Computed values

| crystal | space group | case | method | remark | result |
|---|---|---|---|---|---|
| N2O adsorbed on Si(111), with one CH3 on each top Si atom | - | coverage 0.87 per nm², reacted: CH3N2O (with CH3 from the surface, on Si) | r2SCAN+rVV10 | not checked against measurements; other products may be lower | adsorption energy with surface reaction, referenced to the gas-phase molecule (exothermic negative) -0.43 eV |
| perovskite polymorph of LaLuO3 | - | stress-free, space group Pnma, pseudocubic axes a ≤ b ≤ c | LDA | this method missed its lab check | a 4.101 Å; cell parameter along the b axis 4.107 Å; unit cell parameter c 4.107 Å; volume per f.u. 69.15 Å3 |
| beta-Si3N4 | - | silicon–oxygen defect pair (Si_N–O_i), charge 0, spin 1/2, on the N site with 3 Si at a mean 1.74 Å, about C1 symmetry, nucleus: O with 2 Si at 1.63 to 1.65 Å, part of the defect, 2.8 Å from the atom with the most spin | PBEsol on HSE06 geometries | this charge is never the stable one | isotropic ¹⁷O hyperfine constant A_iso -17.1 MHz; anisotropic ¹⁷O hyperfine coupling constant b (A∥ = a + 2b) -6.51 MHz; ¹⁷O quadrupole coupling constant -5.09 MHz; net unpaired spin inside the atomic Voronoi polyhedron 0.046 electrons |
| Ti5Si3 | P63/mcm | Al migration by the vacancy mechanism, on Ti's site, paired with a vacancy of Ti | r²SCAN | - | magnetic moment of Al at the transition state 0.01 μB; V_rel (saddle point) 0.4 Å3; minimum Al-Ti distance at the transition state 2.56 Å; minimum Al-Si distance at the transition state 2.63 Å |
| a-InGaZnO4 obtained at a quenching rate of 270 K ps⁻¹ | - | Zn atom (neighbours O at 1.97, 1.99, 2.08, 2.11 and 2.27 Å; H at 1.83 Å; nearest metal Zn at 3.12 Å; 1.83 Å from the defect) at interstitial H (charge 0; as H on metal; nearest metals Zn at 1.8 Å, Ga at 2.0 Å, Zn at 2.7 Å, In at 3.1 Å and Ga at 3.1 Å) | LAK on r2SCAN geometries | a learned potential made the glass; the structure isn't a minimum in HSE06; this form is never the stable one in HSE06 | s-projected atomic spin population (PAW sphere) -0.012 electrons; p component of the local spin magnetization in the PAW sphere -0.001 electrons; spin-up minus spin-down d occupation in the atom's PAW sphere 0.066 electrons |
| cubic AlIr | Pm-3m | isolated 2.96 nm thick (110) slab, 14 atomic layers | RPBE on rescaled r2SCAN geometries | - | density of states at the Fermi level 0.233 states/(eV atom) |
| tBuCOOH adsorbed on α-cristobalite SiO2(101) with 4.9 single silanols per nm² | - | coverage 0.61 per nm², intact | r2SCAN+rVV10 | - | adsorption-induced deformation energy of the surface 0.28 eV; adsorbate deformation energy 0.09 eV; adsorbate-slab interaction energy, excluding deformation energies -1.43 eV; nonlocal correlation contribution to the adsorption energy (dispersion) -0.27 eV |
| the reaction Al(CH3CH(CH2)CH3)3* + Co(tmeda)Cl2* → Al(CH3CH(CH2)CH3)3Cl* + Co(tmeda)Cl* on Al/Co-terminated CoAl(110) | - | tmeda: tetramethylethylenediamine | optB88-vdW//rev-vdW-DF2 | the same calculation in rev-vdW-DF2 missed its lab check; only an estimate, as no saddle converged; the top lies below the separated reactants or products | ΔE‡ from the separately adsorbed reactants -0.02 eV |